DFT results

We ran r2SCAN+rVV10 on AlAsInP(100) (Pmn2_1, No. 31) (4.1 Å film) and found that its ionization energy is 5.84 eV.
When a neutral Mo-on-Te antisite in TaMoS3Te (Imm2) (24-atom cell, from the pure elements) is calculated with hybrid DFT (HSE06) (remark: doubtful: it includes the strain energy of another functional's geometry), the defect formation energy is 2.38 eV.
When S substituting for O in corundum-type V2O3 (R-3c) (1 in 24) is calculated with DFT (r2SCAN) (remark: doubtful: the cells may be in different spin or electronic states, so their differences needn't come from the stated change), the substitution energy is 4.28 eV.
When a Sr-for-Ag substitution in L12 AgPt3 (1 in 8) is calculated with DFT (r2SCAN), the lattice constant a is 3.997 Å, the mean distance from the doped site to its 12 nearest neighbours is 2.896 Å and the change in volume per atom is 2.129 %.
We ran hybrid DFT (HSE06) on MoO6Ta2(001) (P4_2/mnm, No. 136) (4.3 Å film) and found that its surface energy is 2.28 J/m2.
We ran SevenNet-l3i5 (machine-learned potential) on a Zr-for-Nb substitution (8-fold site) in InNb3Ru4 (R-3m, No. 166) (1 in 12) and found that its substitution energy is -0.83 eV.
We ran DFT-PBEsol on a neutral Zn vacancy in Cu2ZnSiSe2Te2 (Fmm2) (32-atom cell, from the pure elements) and found that its defect formation energy is 0.95 eV.
We ran DFT (r2SCAN) on a Ru-for-Ca substitution in alpha-calcium fluoride (1 in 8) and found that its net spin moment of the cell is 4 μB and its largest spin moment on one atom is 3.319 μB.
We ran DFT-PBEsol on a neutral Pt interstitial in Sc2Pt4ZnSi3 (P-4m2) (30-atom cell, from the pure elements) and found that its defect formation energy is 0.33 eV.
When aluminum diboride (AlB2) (P-3m1, No. 164) is calculated with DFT-PBEsol, the density of states within about 0.4 eV of the Fermi level is 0.122 states/eV per atom.
When Ba2NaO9Ta3 (P-3m1, No. 164) is calculated with r2SCAN+rVV10, the density of states within about 0.4 eV of the Fermi level is 0.194 states/eV per atom.
We ran MS-PBEl on a nanosheet of BiInS (C2/m, No. 12) (3 layers) and found that its ionization energy is 4.67 eV.
When an In-for-Ti substitution (next to 10 Pd and 4 Ti) in Pd5Ti3 (P4/mmm, No. 123) (1 in 12) is calculated with DFT (r2SCAN), the substitution energy is 0.69 eV.
We ran HSEsol+SOC on the (100) surface of Pb3S2Se (Immm) (6.3 Å film) (remark: doubtful) and found that its work function is 4.69 eV.
When a neutral Al antisite on the Mg site (next to 1 Al, 3 Mg and 12 Zn) in AlMg3Zn8 (Cm, No. 8) (36-atom cell) is calculated with r2SCAN+D3(BJ), the density of states within about 0.4 eV of the Fermi level is 0.271 states/eV per atom.
We ran DFT (r2SCAN) on a neutral vacancy on the Ga sublattice (site 2 of 5) in Ga5N3P2 (R3m, No. 160) (30-atom cell) and found that its density of states within about 0.4 eV of the Fermi level is 0.259 states/eV per atom.